{"compound": "Ge", "space_group": "Fd-3m, cubic", "system": "substitutional B solute on the Ge site at a coherent (111) twin boundary, q = 0, with its own carrier (heavy-doping limit), referenced to the same site in the bulk", "method": "HSE06 on r²SCAN geometries (VASP)", "remark": "not checked against measurements; the cell has little or no gap", "site energy (1.2 Å from the fault's middle, in hexagonal stacking) [eV]": 0.052, "site energy (2.1 Å from the fault's middle, in cubic stacking) [eV]": 0.008, "site energy (4.5 Å from the fault's middle, in cubic stacking) [eV]": -0.002}